Q: What does r2SCAN+rVV10 with HSE06 band edges give for interstitial H in P2N6H10S (P21/c)?
A: The trap level Et − Ev (-1/+1) is 3.14 eV and the trap depth Ec − Et (-1/+1) is 2.51 eV.